We ran r2SCAN+rVV10 on the Mg2Rh (110) surface (I4/mmm, #139) (6.7 Å thin film) (remark: doubtful: it includes the strain energy of another functional's geometry) and found that its E_surf is 1.60 J m⁻². When the (100) surface of LiInS2 (Pna21) (6.9 Å film) is calculated with DFT-PBEsol, the E_surf is 0.52 J m⁻².